Crystal  Space group  Case  Functional  Result
Tb2MnSbO7  Imma  -  r2SCAN+U  formation energy from the elements -2.88 eV atom⁻¹
Rh2O3  R-3c  -  an optimally tuned hybrid (PBE-based)  tuned fraction of short-range exact exchange 10.6 %; second central moment of the Wannier function used in the tuning procedure 3.63 Å²
Sc24Ge8ON16  P-6m2  NSP calculation  r2SCAN meta-GGA  crystal density 4.67 g/cm^3; cohesion energy 5.94 eV atom⁻¹; electronic density of states at the Fermi level N(E_F) 0.191 per eV per atom
Y2O2(CO3)  Cmcm  -  r2SCAN meta-GGA  formation energy from the elements -3.06 eV atom⁻¹
HfWSi  Pnma  (210) surface  r2SCAN meta-GGA  surface energy per unit area 2.35 J/m^2
GaAl2P3  Cc  -  r2SCAN, Reuss's bound at 300 K  bulk modulus in the Reuss approximation at T = 300 K from the r2SCAN meta-GGA 87.7 GPa
La2ScGaO6  P2_1/c  (100) surface  r2SCAN meta-GGA  surface energy per unit area 1.31 J/m^2
InGa2AlO6  Pna2_1  -  r2SCAN meta-GGA  r2SCAN high-frequency relative permittivity 3.72
Cu2MnGeSe4  I-42m  -  r2SCAN meta-GGA  maximum local magnetic moment 4.26 Bohr magnetons; saturation magnetic polarisation J_s 0.00 T; magnetic energy difference ΔE = E_other − E_FM (lowest-energy other order) -11 meV per magnetic atom
CdGaON  Pca21  Cs on Cd's site  the study of a defect (r2SCAN, against HSE06's band edges)  defect formation enthalpy at mid-gap E_F under the growth conditions most favourable to the defect 3.47 eV
olivine-type Mg2SiS4  Pnma  -  HSE06 hybrid DFT  calculated smallest direct gap 4.03 eV
BaCuSF  P4/nmm  (101) surface  r2SCAN+rVV10  surface energy per unit area 0.63 J/m^2
Sr2ZnGe2O7  P-42_1m  (201) surface  r2SCAN meta-GGA  surface energy per unit area 0.95 J/m^2
WGe2  Pnma  (102) surface  RPBE  RPBE E_ad(CO) -1.21 eV
PdGe2  Pnnm  -  r2SCAN meta-GGA  elastic shear modulus 47 GPa; E 125 GPa
Hf3SiO8  I-42m  -  HSE06 hybrid DFT  calculated smallest direct gap 6.60 eV